Computed values

F-terminated α-cristobalite SiO2(101) (4.9 F nm⁻²), etch step (*O)2SiF2 + HF(g) + NH3(g) → (*O)SiF3 + *OH + NH3(g) (HF breaking the Si-O back bond, with NH3 as the proton's relay; once the site has reacted with 1 HF), lateral cell size: 1.63 nm²
functional: r2SCAN+rVV10
highest occupied level of the slab (before the step, relative to vacuum): -9.26 eV
lowest unoccupied level of the slab (before the step, relative to vacuum): -2.27 eV
highest occupied level of the slab (after the step, with any gaseous product gone, relative to vacuum): -8.97 eV
lowest unoccupied level of the slab (after the step, with any gaseous product gone, relative to vacuum): -2.22 eV